DFT results

DFT-PBE predicts that Ti$_3$WO$_8$ (#12) (+2.25% (010) biaxial strain) has a longest distance from Ti to its first shell of neighbours of 2.079 Å and a strain normal to the (010) plane of -1.458 %.

DFT-PBEsol predicts that VTiSi$_4$ (#38) (+1.2% (001) biaxial strain) has a longest distance from Ti to its first shell of neighbours of 2.768 Å and a strain normal to the (001) plane of -0.932 %.